Computed values

Within HSE06-D3(BJ) on r²SCAN+rVV10 geometries, a van der Waals heterostructure of monolayer PtSe2 on polar monolayer In2Te3 (α-In2Se3 structure) (2×2 on √3×√3 cells, rotated by 30°, the polar layer strained to fit, as the polar layer's dipole switches from away from PtSe2 to toward it) (remark: not checked against measurements) is found to have a total-energy change per area, ΔE_tot/A of 1.50 meV/Å^2 and a change in electrostatic potential difference (top vacuum minus bottom vacuum) of 2.038 V.

Within optB86b-vdW, monolayer BN on a polar monolayer of CuInP2Se6 (√7×√7 on 1×1 cells, rotated by 19°, the polar layer strained to fit, as the polar layer's dipole switches from away from BN to toward it) (remark: not checked against measurements; sensitive to the choice of valence shells) is found to have a total-energy change per area, ΔE_tot/A of -0.96 meV/Å^2.